Crystal & Symmetry & System & Functional & Remark & Result \\
\hline
the gas-phase ion-pair formation e⁻ + n-Si4H10 → SiH3SiHSiH2SiH3⁺ + H⁻ + e⁻ & - & parent molecule: tetrasilane & CCSD(T)//ωB97X-D3(BJ) & not checked against measurements & thermochemical threshold energy at 0 K 9.64 eV \\
amorphous SiO$_{2}$ with 4.1 OH per 100 Å² of surface & - & bis(cyclopentadienyl)dihydridomolybdenum adsorbed on a full inhibitor layer of bis(dimethylamino)dimethylsilane (bound by SiMe2(NMe2)2 + H* → SiC4H12N* + C2H7N; 2.1 per nm²), 1.45 nm² cell, gas at 10 Pa & transition-state theory on optB88-vdW//r²SCAN+rVV10 & not checked against measurements; one patch of a glass that a learned potential made; the slab has a lower form; with estimated vibrations & log10 of the equilibrium fractional coverage by the intact molecule, ignoring reactions (250 °C) -3.5 \\
Si & Fd-3m & S on Si's site at the intrinsic stacking fault on (111), charge 0, relative to its site in the bulk & HSE06 on r²SCAN geometries (VASP) & not checked against measurements & site energy (0.4 Å from the fault's middle, in hexagonal stacking) -0.186 eV; site energy (2.8 Å from the fault's middle, in hexagonal stacking) 0.051 eV \\
gaseous MoMe(CO)3 & - & name: tricarbonyl(methyl)molybdenum & binary-encounter-Bethe (BEB) theory on Hartree-Fock orbitals with an ωB97M-V threshold & not checked against measurements; Hartree-Fock's electronic state may differ from DFT's & peak total electron-impact ionization cross section 15.6 Å²; electron energy at the peak of the ionization cross section 84 eV \\